Ca2SnGeSe4 (No. 10), neutral germanium vacancy, 32-atom cell
functional: hybrid DFT (HSE06)
calculated max. energy gap near E_F: 1.661 eV
calculated E_LUMO − E_HOMO: 0.000 eV

Ir3S8 (No. 148), nitrogen substituting for sulfur (3-fold site), 1 in 24
functional: MS-B86bl
DOS near E_F (about ±0.4 eV): 0.211 states/eV per atom

Ti3IrRh2 (No. 123)
functional: MS-PBEl
DOS near E_F (about ±0.2 eV): 0.998 states/eV per atom

tetragonal Mo5Si3 (No. 140), germanium substituting for silicon (next to 8 Mo and 2 Si), 1 in 18
functional: DFT (r2SCAN)
DOS near E_F (about ±0.4 eV): 0.611 states/eV per atom